Li₄Cr₃Mo₅O₁₆ in Cm, monoclinic
functional: r²SCAN+U
mass density: 5.11 g/cm^3
E_hull (compound itself excluded from the hull): 54 meV/atom

LiLaTe in P6₃/mmc, hexagonal
functional: PBE
total magnetic moment per atom: 0.0 μ_B/atom